With r2SCAN+SOC, we obtain for a (001)-oriented surface of monoclinic AgZn₄ (C2/m, monoclinic) (5.5 Å thick layer) (remark: doubtful) a density of states within about 0.2 eV of the Fermi level of 0.327 states/eV per atom.
Calculations on titanium at the zirconium position in tetragonal Zr₂AgSe₄ (I4₁/amd, tetragonal) (on 1 of 8 sublattice sites) with r2SCAN meta-GGA yield a density of states within about 0.4 eV of the Fermi level of 0.411 states/eV per atom, a spin polarisation near the Fermi level of 14.89 %, a net spin moment of the cell of 1.923 μB and a largest spin moment on one atom of 1.136 μB.
With r2SCAN meta-GGA, we obtain for a neutral phosphorus vacancy (site 1 of 2) in rhombohedral In₅N₃P₂ (R3m, rhombohedral) (30 atoms per supercell) a density of states within about 0.4 eV of the Fermi level of 0.128 states/eV per atom.
Calculations on a (100) film of CaAl2Se4 (about 7 Å thick (on the ordered crystal's own axes)) with HISS yield an ionization potential of 7.21 eV.
With DD-r2SCANH, we obtain for substitutional aluminum (site 1 of 4) in monoclinic silicon (C2/m, monoclinic) (dopant: Al, 2.08%) (remark: doubtful) a net spin moment of the cell of 1 μB.
With DFT (PBEsol), we obtain for rhenium at the bismuth position in hexagonal Bi₂Ge₃O₉ (P6₃/m, hexagonal) (on 1 of 4 sublattice sites) a substitution energy of 4.19 eV.
Calculations on a sheet of orthorhombic ordered GeS₀.₂₅Se₀.₇₅ (Cmc2₁, orthorhombic) (1 monolayer) with rev-vdW-DF2 yield a cleavage energy of 0.47 J/m2.
Calculations on monoclinic CsKLaBiSe₄ (P2/m, monoclinic) with LAK (remark: doubtful) yield an electron effective mass of 0.41 m_e.
Calculations on Sr6Sn2O (P-3m1) with r2SCAN meta-GGA yield a shear modulus (Hill average) of 19.13 GPa, a Young's modulus (Hill average) of 47.78 GPa, an elastic constant C11 of 70.04 GPa, an elastic constant C12 of 14.76 GPa, an elastic constant C13 of 11.31 GPa and an elastic constant C33 of 71.00 GPa.
Calculations on a (001) film of MgZr (about 10 Å thick ({100} on the underlying cubic axes), with Zn for the outermost Mg) with r2SCAN meta-GGA yield a calculated band gap of 0.00 eV.
With r2SCAN meta-GGA, we obtain for gold at the lithium position in cubic LiPd₂ (Fd-3m, cubic) (on 1 of 8 sublattice sites) a substitution energy of 1.02 eV.
With HSE06 hybrid DFT, we obtain for orthorhombic Y₆Au₅Sn (Cmmm, orthorhombic) a calculated band gap of 0.00 eV.